Calculated properties

At the rev-vdW-DF2 level, dissociation of adsorbed cyclo[C(C(C)(CH₃))CHCHC(CO)CHCH] into cyclo[C(C(C)(CH₂))CHCHC(CO)CHCH]* and H* on Ru(101̄1) (remark: not checked against measurements) shows a reaction energy E_rxn, non-interacting separate adsorbates of -0.33 eV.

According to LAK on r2SCAN geometries, an O atom (bonded to 1 In, 1 Ga and 1 Zn; 3.80 Å from the defect) at interstitial H (charge -1; as a hydroxyl; nearest metals Zn at 2.2 Å, In at 2.6 Å, Ga at 2.6 Å, In at 2.7 Å and In at 2.8 Å) in a-InGaZnO₄ cooled at a rate of 3 × 10¹² K/s (remark: such values missed their lab check; a learned potential made the glass; metals trap two of the electrons, and in HSE06 such forms are almost never as stable as charge +1; includes a lasting rearrangement of the glass) has a C_Q(¹⁷O) of 3.88 MHz.

According to r2SCAN meta-GGA, the Oᵢ–Hᵢ complex in alpha-quartz SiO₂ (charge -1, C1 symmetry, local vibrational mode: the only one, mainly a stretch of O-H) has a mode kinetic energy fraction on the defect H of 0.94, a fraction of the mode's kinetic energy on one O atom 0.96 Å from the defect H atom of 0.06 and an inclination to the c axis of the motion of the hydrogen atom in the defect of 63 degrees.

At the ωB97M-V//PBE0-D3(BJ) level, gaseous [Mo(OiPr)4]2 (remark: a ground state's spin is unsure) shows a ground-state spin multiplicity of 5.

At the r2SCAN meta-GGA level, N_O in amorphous In-Ga oxide (In:Ga = 2:1) (O site, d(O–Ga) = 1.92, 1.93 Å and d(O–In) = 2.12, 2.17 Å in the defect-free cell, EF = E_CBM, chemical potentials from ½N₂ and ½O₂) (remark: a learned potential made the glass; not checked against measurements, and a related check on crystals missed; one site in one model) shows a formation energy of the defect in the +1 charge state of 5.92 eV and a formation energy of the defect in the -1 charge state of 4.19 eV.

According to r2SCAN meta-GGA, Wᵢ migration in baddeleyite-type HfO₂ (path: the lowest for long-range travel along one line, charge +2) (remark: a change of spin could lower the barrier; a rival form or path lies close; a doubtful electronic state; not checked against measurements) has a ΔP_min, lowest principal value of the transition-state elastic dipole tensor less the orientational average of the ground-state one (P > 0 for expansion) of 0.6 eV, a ΔP2 (ΔP1 ≤ ΔP2 ≤ ΔP3), principal values of the saddle-point elastic dipole minus the orientation-averaged ground-state dipole, positive = expansive of 10.5 eV and a maximum eigenvalue of the elastic dipole difference P_saddle − ⟨Pgs⟩, with ⟨ ⟩ the average over orientations (positive = expansive) of 15.9 eV.

According to ωB97M-V/C-PCM//B3LYP-D4, the aqueous cleavage of the Si-N bond of SiF3-N(SiH3)2 (a cluster model of silicon nitride) by H3PO4 (3 further explicit waters, etchant at 1 mol/L, associative path) (remark: this method missed its lab check) has a ΔG of the product complex vs. separated reactants (25 °C) of -10.6 kJ/mol.

According to DD-RSH-CAM, Feᵢ in alpha-Ga₂O₃ [R3̄c] (remark: this charge state isn't settled) has a dNN(Fe–O) at q = +6 of 1.80 Å, a dNN(Fe–O) at q = +3 of 1.97 Å and a dNN(Fe–O) at q = +2 of 2.05 Å.

At the RPBE//rev-vdW-DF2 level, the reaction Ir(acac)3* + H* → Ir(acac)2* + Hacac* on Ir(111) (Hacac: acetylacetone (enol), acac: acetylacetonate) (remark: the barrier may be far too high, as the path may not begin at the reactant's lowest pose; only an estimate, as no saddle converged) shows an activation barrier from reactants adsorbed at infinite separation of 2.11 eV.

According to ωB97M-V/SMD//B3LYP-D4, the first intermediate in the aqueous cleavage of the Sb-O bond of Sb(OH)2-OSb(OH)2 (a cluster model of the native oxide of a III-V compound of Sb) by HF with H3O⁺ (3 further explicit waters, etchant at 1 mol/L, its parts already together, associative path; at this point: adduct) has a Wiberg bond order between the central Sb and the leaving O of 0.67, an IAO-derived charge of the antimony center of 1.66 e, a partial charge on the leaving oxygen from intrinsic atomic orbital analysis of -0.96 e and a Wiberg bond order (WBO) of the new antimony–fluorine bond of 0.39.

According to HSE06 + Boltzmann transport with a constant mean free path, YPt2Si2 [I4/mmm] (r2SCAN structure) (remark: the same calculation in r2SCAN missed its lab check) has an ordinary low-field Hall coefficient RH for B ∥ a at 295 K (negative for electrons) of 1.85 ×10⁻¹⁰ m³/C, a 295 K low-field ordinary Hall coefficient (B along c, electrons negative, holes positive) of -0.497 ×10⁻¹⁰ m³/C and an ordinary ⟨RH⟩ (295 K, B → 0, orientation average) of 1.07 ×10⁻¹⁰ m³/C.

At the HSE06-D3(BJ)//r2SCAN+rVV10 with a ωB97M-V cluster correction level, the etch step (*Si)GeF3 + F(g) → *Si• + GeF4(g) (F• breaking the last Ge-Si back bond, from the Ge side) on H-terminated Si(111) with one H per top-layer Si atom (surface area of 1.15 nm² per cell) (remark: not checked against measurements) shows a net reaction energy including product desorption, relative to the separated reactants of -2.02 eV.